DFT results

formula; space group; system; method; remark; result
Al₄IrRh; P4/mmm; -; DFT-PBEsol; -; density of states within about 0.4 eV of the Fermi energy 0.346 states/eV per atom
TaNb3Al12; P2/m; Ga substituting for Al (site 1 of 6), 1 in 24; hybrid DFT (HSE06); -; density of states within about 0.4 eV of the Fermi energy 0.120 states/eV per atom
CoW₃B₃; Cmcm; -; BEEF-vdW; -; density of states within about 0.4 eV of the Fermi energy 0.429 states/eV per atom
Y4FeGe8; Pmm2; Ga substituting for Ge (site 1 of 8), 1 in 16; r2SCAN+rVV10; -; "density of states within about 0.4 eV of the Fermi energy 0.421 states/eV per atom; spin polarization near EF -20.25 %; total spin moment per cell 4.559 Bohr magnetons; largest local magnetic moment (spin contribution) 2.210 Bohr magnetons"
Bi₃Zn₂Ca₂; P1̄; -; DFT-PBEsol; -; density of states within about 0.4 eV of the Fermi energy 0.188 states/eV per atom
AlB2-type titanium diboride; -; germanium incorporated on the titanium sublattice, 1/8 substitution; DFT (r2SCAN); -; density of states within about 0.4 eV of the Fermi energy 0.217 states/eV per atom
Zn₆BaSi₂; P4/mmm; silver incorporated on the zinc sublattice (12-fold site), 1/24 substitution; r2SCAN+D4; doubtful; density of states within about 0.4 eV of the Fermi energy 0.227 states/eV per atom
Ni₅Co₄Fe₃; P2/m; platinum incorporated on the nickel sublattice (site 1 of 3), 1/10 substitution; TM; -; "density of states within about 0.4 eV of the Fermi energy 0.744 states/eV per atom; spin polarization near EF -52.80 %; total spin moment per cell 35.89 Bohr magnetons; largest local magnetic moment (spin contribution) 2.829 Bohr magnetons"
Mg2Sc6N; Fm-3m; neutral N vacancy, 36-atom cell; DFT-PBEsol; -; density of states within about 0.4 eV of the Fermi energy 1.272 states/eV per atom
CuAu₁₄Ge; Amm2; neutral gold vacancy (site 4 of 7), 32-site supercell; DFT-PBEsol; -; density of states within about 0.4 eV of the Fermi energy 0.332 states/eV per atom
Nb₃TiC₂Sn₂; P3m1; neutral titanium-on-niobium antisite defect (site 3 of 3), 32-site supercell; MS1; -; density of states within about 0.4 eV of the Fermi energy 0.507 states/eV per atom
FeMoTi₆; I4/mmm; -; r2SCAN+SOC; -; density of states within about 0.4 eV of the Fermi energy 1.296 states/eV per atom
B2 TiRu; Pm-3m; -; DFT (r2SCAN); -; density of states within about 0.4 eV of the Fermi energy 0.248 states/eV per atom
PtSbS; P2₁3; neutral sulfur-on-platinum antisite defect, 24-site supercell; DFT-PBEsol; -; density of states within about 0.4 eV of the Fermi energy 0.439 states/eV per atom
Bi₂Pt₁₇PdSc₄; I4mm; -; DFT-PBEsol; -; density of states within about 0.4 eV of the Fermi energy 0.507 states/eV per atom
Ba3NbCr2O9; P-3m1; -; rMS-RPBEl; -; "density of states within about 0.4 eV of the Fermi energy 0.397 states/eV per atom; largest local magnetic moment (spin contribution) 2.351 Bohr magnetons"